First-principles data

[r2SCAN-D4//ωB97X-D3(BJ)] electron-induced dipolar dissociation of gaseous RuCl(OH) into RuCl⁺ and OH⁻ (remark: not checked against measurements): thermochemical threshold energy at 0 K = 10.40 eV
[r2SCAN+rVV10] Cl2 adsorbed on bare Al(111), coverage 0.91 per nm², reacted: split into 2 × Cl (on Al), 1 Cl-Cl bond opened: shortest bond from adsorbate Cl to surface Al = 2.18 Å
[r2SCAN] wurtzite gallium nitride, Ag interstitial: distance from the Ag atom to its nearest neighbour, N (charge +1) = 2.07 Å
[HSE06 on r2SCAN geometries] interstitial Rh in a-SiN:H with 20 at.% H, defect charge 0, ensemble average over cells (remark: not checked against measurements; the glass is a bond-switching model; the guest binds to a flaw of the glass in some cells): barrier to migrate 10 Å from its lowest site = 2.29 eV